Computed values

We ran r2SCAN meta-GGA on Sc<sub>2</sub>TiZn<sub>3</sub> (space group P4/mmm) and found that its mean spins with what they induce (Ti) is 1.23 μB.
We ran r2SCAN meta-GGA on As<sub>2</sub>BaCaCu<sub>2</sub> (space group P-3m1) and found that its reflectance (450 nm) is 43 %, its reflectance (550 nm) is 42 %, its reflectance (633 nm) is 45 % and its reflectance (650 nm) is 44 %.
When B<sub>4</sub>Co<sub>4</sub>Sc (space group P4<sub>2</sub>/nmc) is calculated with r2SCAN meta-GGA, the states at the Fermi level is 0.32 per eV per atom.
We ran r2SCAN meta-GGA on Nb6Mn5Ru (space group Immm) and found that its states at the Fermi level is 0.32 per eV per atom.
We ran r²SCAN+rVV10 on CuScSnTe<sub>3</sub> (space group C2/m) and found that its mean Bader basin volume (Cu) is 16.8 Å³, its mean Bader basin volume (Sc) is 11.9 Å³, its mean Bader basin volume (Sn) is 24.4 Å³ and its mean Bader basin volume (Te) is 36.2 Å³.
We ran r²SCAN shifted to the HSE06 gap on Mg<sub>3</sub>O<sub>4</sub>Zn (space group P4/mmm) and found that its refractive index at 589 nm (across c) is 1.81 and its refractive index at 589 nm (along c) is 1.80.
We ran r²SCAN + spin-orbit coupling on AtAuK<sub>2</sub> (space group P2<sub>1</sub>/m) and found that its r2SCAN gap with the coupling is 1.40 eV.
We ran r2SCAN meta-GGA on Fe2IrPt5 (space group Pbam) and found that its states at Fermi level with spin-orbit coupling is 0.67 per eV per atom and its cohesive energy with spin-orbit coupling is 5.40 eV/atom.
We ran r²SCAN+U on O<sub>6</sub>Sr<sub>2</sub>VZr (space group Pnma) and found that its energy above hull is 26 meV/atom and its density is 5.37 g/cm³.
We ran r2SCAN meta-GGA on Mo<sub>7</sub>V<sub>5</sub> (space group C2/m) and found that its interband ε2 (0.5 eV) is 66, its interband ε2 (0.75 eV) is 50, its interband ε2 (1 eV) is 41, its interband ε2 (1.25 eV) is 39, its interband ε2 (1.5 eV) is 33 and its interband ε2 (2 eV) is 27.
We ran r²SCAN+rVV10 on IPdTe (space group P4<sub>2</sub>/mmc) and found that its electrons per atom (filled shells, Pd 4d) is 9.1, its band centre from the Fermi level (filled shells, Pd 4d) is -3.80 eV, its electrons per atom (filled shells, Te 5s) is 1.9, its band centre from the Fermi level (filled shells, Te 5s) is -12.00 eV, its electrons per atom (filled shells, Te 5p) is 4.0 and its band centre from the Fermi level (filled shells, Te 5p) is -3.79 eV.
We ran r2SCAN meta-GGA on AcHMgTl (space group P4/nmm) and found that its field gradient Vzz (Ac) is 8.00 ×10²¹ V/m², its field gradient's asymmetry (Ac) is 0.00, its field gradient Vzz (Mg) is -0.38 ×10²¹ V/m², its field gradient's asymmetry (Mg) is 0.00, its quadrupole coupling size (Mg) is 1.83 MHz and its highest NQR line (Mg) is 0.549 MHz.
When Ba5Zn5Ga2 (space group C2/m) is calculated with r2SCAN meta-GGA, the electrons per atom (filled shells, Ga 4p) is 3.6 and the band centre from the Fermi level (filled shells, Ga 4p) is -1.56 eV.
When HfZr3Pt2 (space group P4mm) is calculated with r2SCAN meta-GGA, the interband ε2 (0.5 eV) is 31, the interband ε2 (0.75 eV) is 37, the interband ε2 (1 eV) is 39, the interband ε2 (1.25 eV) is 29, the interband ε2 (1.5 eV) is 31 and the interband ε2 (2 eV) is 30.
We ran r2SCAN meta-GGA on BaCrFSe<sub>2</sub> (space group P2<sub>1</sub>/m) and found that its mean spins with what they induce (Cr) is 3 μB.
We ran r2SCAN meta-GGA on AlLaSi (space group P-6m2) and found that its width of hyperbolic range is 0.00 eV and its mean interband ε2 from 800 to 2500 nm is 42.
We ran r2SCAN meta-GGA on BCo<sub>3</sub>LaSi (space group P6/mmm) and found that its nearest neighbours (Co–B) is 2.05 Å, its nearest neighbours (Co–Si) is 2.36 Å, its nearest neighbours (La–Co) is 2.97 Å and its nearest neighbours (La–Si) is 3.03 Å.
When rhombohedral CsRb₂BiI₆ (space group R3) is calculated with r²SCAN+rVV10, the formation energy is -1.21 eV/atom.
When LaRh<sub>6</sub>SbSi<sub>3</sub> (space group P-6m2) is calculated with r2SCAN meta-GGA, the reflectance (450 nm) is 49 %, the reflectance (550 nm) is 51 %, the reflectance (633 nm) is 53 % and the reflectance (650 nm) is 53 %.
When OS<sub>2</sub>Tb<sub>2</sub> (space group P2<sub>1</sub>/c) is calculated with r²SCAN shifted to the HSE06 gap, the refractive index at 589 nm (at 45° from a) is 2.42, the refractive index at 589 nm (at 35° from c) is 2.50 and the refractive index at 589 nm (along b) is 2.50.
When calcium dihydrogen phosphate (CaH<sub>4</sub>P<sub>2</sub>O<sub>8</sub>) (space group P-1) is calculated with r2SCAN meta-GGA, the mean electron effective mass is 0.52 m_e.
When Ca<sub>3</sub>CeN<sub>6</sub>Pu<sub>2</sub> (space group C2/m) is calculated with r2SCAN meta-GGA, the net magnetic moment is 0.67 μB/atom.
We ran r2SCAN meta-GGA on Ba2PdNbO6 (space group Fm-3m) and found that its colour CIELAB (L*) is 46, its colour CIELAB (a*) is -5, its colour CIELAB (b*) is -4 and its colour CIELAB (C*) is 7.
When Br<sub>4</sub>CdCsIn (space group P2<sub>1</sub>/m) is calculated with r²SCAN+rVV10, the energy above hull is 52 meV/atom, the cohesive energy is 2.76 eV/atom and the density is 4.54 g/cm³.